{"compound": "Ag interstitial in a-SiBCN with 8% H", "system": "charge state +1, averaged over cells", "method": "r²SCAN", "remark": "not checked against measurements; the glass is a bond-switching model; the guest binds to a flaw of the glass in some cells; the glass settles at the lowest site, which raises the barrier", "barrier for 10 Å migration out of its deepest site [eV]": 1.52}
{"compound": "Ag atom dissolved interstitially in amorphous Zr₂Al₂O₇", "system": "charge state +1, averaged over cells", "method": "r²SCAN", "remark": "not checked against measurements; a learned potential made the glass", "barrier for 10 Å migration out of its deepest site [eV]": 2.37}
{"compound": "Ir atom dissolved interstitially in amorphous TiO₂", "system": "charge state +3, averaged over cells", "method": "r²SCAN+rVV10 on r²SCAN geometries", "remark": "not checked against measurements; a learned potential made the glass", "barrier for 10 Å migration out of its deepest site [eV]": 3.29}
{"compound": "W atom dissolved interstitially in amorphous Al₃O₃N", "system": "charge state 0, averaged over cells", "method": "DD-PBE0 on r²SCAN geometries", "remark": "not checked against measurements; a learned potential made the glass; charge or spin leaves the guest in some cells; an electronic state is unsure; a lower path may be missing", "barrier for 10 Å migration out of its deepest site [eV]": 4.38}
{"compound": "Ru atom dissolved interstitially in amorphous As₂Se₃", "system": "charge state 0, averaged over cells", "method": "HSE06 on r²SCAN geometries", "remark": "not checked against measurements; a learned potential made the glass; the guest binds to a flaw of the glass in some cells; a lower path may be missing", "barrier for 10 Å migration out of its deepest site [eV]": 2.74}